Calculated properties

Hf(NH)F2 adsorbed on Hf/N-terminated HfN(100); RPBE//rev-vdW-DF2 (remark: the same calculation in rev-vdW-DF2 missed its lab check); formation energy (against Hf(s), HF(g), NH3(g) and H2(g)) -4.90 eV
wurtzite GaN in P63mc, P on N's site next to P on N's site, charge 0, Cs symmetry, local vibrational mode: the 3rd highest of 4, in a phonon gap; PBEsol at r2SCAN's lattice (remark: its lab check passed, but had no case like this); harmonic wavenumber 465 cm-1
OH-terminated α-cristobalite SiO2(101) with 4.9 single Si-OH groups per nm², band of the antisymmetric C-H stretch of CH3 bonded to N (the higher in wavenumber of 2 such; 6 modes per cell) at the reacting site after the step Ge-O-H* + Hf(NMe2)4 → Ge-O-Hf(NMe2)3* + HNMe2 (earlier: GeCl4 binds at O-H and loses Cl as HCl, then H2O replaces the grafted group's Cl with OH, releasing HCl (three times)), 1.6 nm² surface cell; r2SCAN+rVV10 (remark: such values missed their lab check in r2SCAN+rVV10; the product may have lower forms); harmonic wavenumber of the band's lowest mode 3048 cm-1; harmonic wavenumber of the band's highest mode 3101 cm-1
4H-silicon carbide, O-Ti pair (O_C–Ti_Si), 4H host, C-sublattice h site and Si-sublattice k site, -1 charge state, spin-1/2, near-Cs symmetry; HSE06; net spin on all the C atoms 0.08 electrons; net spin on all the O atoms 0.00 electrons; net spin on all the Si atoms 0.07 electrons; net spin on all the Ti atoms 0.84 electrons
silicon-I, S-Ni pair (S_Si–Ni_i), charge +2, atom: Si with 3 Si at 2.35 to 2.36 Å and 1 S at 2.36 Å, 2.4 Å from the defect; HSE06 ΔSCF on r2SCAN geometries (remark: such values missed their lab check; one k-point can split like atoms by about 0.3 eV; the frozen core may make Si's shifts 10 to 20% too large); core-level Si 2p binding-energy shift (relative to the perfect crystal) 1.55 eV
gas-phase dissociation PdH(hfac) → Pd(hfac) + H, hfac: hexafluoroacetylacetonato; B2GP-PLYP-D3(BJ)//ωB97X-D3(BJ) (remark: not checked against measurements); bond dissociation energy at 0 K 2.11 eV
ferroelectric lithium tantalate in R3c, substitutional Cu impurity at the Ta site; DD-RSH-CAM (remark: less sure for a partly filled d or f shell; this method missed its lab check); transition level above valence band (+2/-2) 2.38 eV; transition level below conduction band (+2/-2) 4.16 eV; transition level above valence band (-2/-3) 2.59 eV; transition level below conduction band (-2/-3) 3.95 eV
an O vacancy with added H near the interface of orthorhombic Hf0.5Zr0.5O2(100) on amorphous SiO2, 0.6 Å into the amorphous SiO2 from interface 1; HISS (remark: one site in one model; shallow levels aren't counted; the passivant doesn't stay bonded at the defect; includes a wider rearrangement of the stack); stable charge with the Fermi level at the VBM of orthorhombic Hf0.5Zr0.5O2 3 e
hexagonal boron nitride, B-N pair (B_N–N_B), at the measured lattice, charge -1, spin 1/2, about C1 symmetry, nucleus: B with 3 N at 1.44 to 1.48 Å, 4.03 Å from the atom with the most spin; HSE06 (remark: this charge is never the stable one; in a test radical the isotropic part was over 25% off the all-electron value); isotropic ¹¹B hyperfine coupling a 4.74 MHz; axial ¹¹B hyperfine coupling b (A∥ = a + 2b) 3.52 MHz
monoclinic zirconia, substitutional Ru impurity at the Zr site, net charge +2, spin quantum number 1, approx. C1 local symmetry; DD-PBE0 on HSE06 geometries (remark: the ground state is unsure); net spin on all the O atoms 0.64 electrons; net spin on all the Ru atoms 1.35 electrons; net spin on all the Zr atoms 0.01 electrons
H_O in a-InTiO (In:Ti = 5:1), averaged across sites; r2SCAN (remark: a learned potential made the glass; not checked against measurements; leaves out levels buried in the valence band, so may be too shallow; some of its traps are shallow in r2SCAN, and may ionise in a larger cell); filled Kohn-Sham defect level relative to the conduction band minimum (charge -1) -0.49 eV
Pt2Al3 in P-3m1, isolated [0001] nanowire with a diameter of 0.97 nm, made, 24-atom Al14Pt10 repeat unit, axial transport at 300 K; RPBE on rescaled r2SCAN geometries (remark: not checked against measurements); ballistic conductance 4.61 G₀; ballistic conductance per cross-sectional area 0.472 ×10¹⁵ S/m²; ratio to the bulk's ballistic conductance per area 1.46; ratio to the bulk's conductivity (at the same constant relaxation time) 1.03
monoclinic hafnium oxide, Sn-W pair (Sn_Hf–W_Hf), charge +1, spin 1/2, about C1 symmetry, nucleus: Hf with 7 O at 2.03 to 2.24 Å, 3.29 Å from the atom with the most spin; HSE06; net spin on the atom (in its Voronoi cell) 0.001 electrons
germanium telluride in R3m, polar rhombohedral structure, in compression along [10-10], other stresses relaxed; r2SCAN (remark: past the first instability in r2SCAN); distance between the Ge-Te neighbours that the load stretches most (at 24% compressive strain) 3.564 Å
reaction AlI3* → AlI2* + I* on Al-terminated θ-CuAl2(001) precovered with 2.2 acac per nm², 1.83 nm² cell, acac: acetylacetonate; optB88-vdW//rev-vdW-DF2 (remark: the same calculation in rev-vdW-DF2 missed its lab check on clean surfaces' barriers; the layer rearranges into a higher form than its reference, and a lower one may exist; the layer has a lower arrangement that the search missed; the surface itself rearranges); activation barrier from the adsorbed reactant 0.21 eV
CH3CHOH adsorbed on the Ir(111) surface precovered with 7.8 × 10^14 Cl atoms/cm², supercell area of 1.03 nm²; optB88-vdW//rev-vdW-DF2 (remark: the same calculation in rev-vdW-DF2 missed its lab check on clean surfaces; the search may have missed a lower arrangement of the layer); formation energy (against CH4(g), H2O(g) and H2(g)) 1.82 eV; change in adsorption energy from the clean surface (positive if weaker) 0.71 eV
a-InGaO (In:Ga = 1:2), O atom (bonded to 2 In and 1 Ga; 3.88 Å from the defect) at interstitial H (charge +1; as a hydroxyl; nearest metals Ga at 2.4 Å, In at 2.8 Å, Ga at 2.8 Å, In at 3.0 Å and Ga at 3.1 Å); LAK on r2SCAN geometries (remark: such values missed their lab check; a learned potential made the glass); quadrupole coupling C_Q of ¹⁷O 5.27 MHz
a 6-atom Au cluster on monolayer MoSe2, lowest heaped or upright form; r2SCAN+rVV10; shortest Au-Au distance within the cluster 2.60 Å; shortest distance to a surface Se atom 2.51 Å; net Bader charge on the cluster -0.21 e; net Hirshfeld spin moment on the cluster 0.0 μB; adhesion energy against the free cluster frozen in this shape (positive if bound) 2.18 eV
aqueous SiH(OH)2-SiH3 + H3O⁺ reaction (acid hydrolysis of the Si–Si bond in a cluster model of silicon), 3 extra explicit H2O, [etchant] = 1 M, direct route, no adduct; ωB97M-V/C-PCM//B3LYP-D4 (remark: this method missed its lab check; probably too high, as the hydronium must stay beside the bond); Gibbs energy of the reactant complex relative to the separated reactants (25 °C) 30.1 kJ/mol; Gibbs energy of the transition state relative to the separated reactants (Si-O forms, Si-Si breaks and 3 H transfers, 25 °C) 160.1 kJ/mol; Gibbs energy of the product complex relative to the separated reactants (25 °C) -69.7 kJ/mol
a-GaZnO (Ga:Zn = 5:1), O atom (bonded to 3 Ga; 2.87 Å from the defect) at interstitial H (charge -1; as a hydroxyl; nearest metals Ga at 2.4 Å, Ga at 2.5 Å, Ga at 2.8 Å, Ga at 3.0 Å and Ga at 3.2 Å); r2SCAN (remark: such values missed their lab check; a learned potential made the glass; metals trap two of the electrons; includes a lasting rearrangement of the glass); quadrupole coupling C_Q of ¹⁷O 5.71 MHz; field-gradient asymmetry η 0.24
otherwise H-terminated Si0.5Ge0.5(001)-(2×1), band of the rock of GeH3 bonded to Si (mixed with the motion of the slab's own bonds; 4 modes per cell) at the reacting site after the step Ge2H6(g) → GeH3* + GeH3* (at the two atoms of one dimer (bare Si and bare Si)), 2.5 nm² surface cell; PBEsol (remark: the product may have lower forms); harmonic wavenumber (intensity-weighted mean) 450 cm-1
ZrSSe over PtSe2 (S, Zr and Se planes from the bottom up) under AbC AcB-to-AbC BaC sliding, atomic planes listed from the bottom, A/B/C for anions, layers strained to share one in-plane unit cell; LDA (remark: not checked against measurements); lattice constant 3.668 Å; change in the electrostatic potential step (vacuum above minus below) -139.8 mV; switchable 2D polarization (half the magnitude of the change in the vertical dipole per area) 0.619 pC/m; sliding barrier (out of AbC BaC stacking) 26.64 meV per unit cell; sliding barrier per area (out of AbC BaC stacking) 2.286 meV/Å²; sliding barrier (out of AbC AcB stacking) 4.08 meV per unit cell
Hf0.5Zr0.5O2:Y (Pca2₁, 12.5% cation-site substitution, 3.12% of O sites vacant for charge balance), lattice-matched to the polar phase's (111) plane under 0% biaxial strain, own minimum-energy orientation, cation disorder from a single Hf14Zr14Y4O62 SQS; PBEsol (remark: not checked against measurements); energy relative to the polar Pca21 film 0.0 meV per formula unit
diffusion of the interstitial N along the coincidence interface of Al-terminated θ-CuAl2(001) with two sheets of graphene, matched at 3:20 surface cells, rotated by 15°, graphene strained by 3.5% and -0.4%; rev-vdW-DF2 (remark: the same calculation in r2SCAN missed its lab check; an idealized interface); migration barrier (along [010]) 1.25 eV; migration barrier (along [-100]) 1.25 eV; migration barrier in the easiest direction minus the bulk's -0.28 eV; migration barrier in the easiest direction minus the bulk's, plus the segregation energy -0.08 eV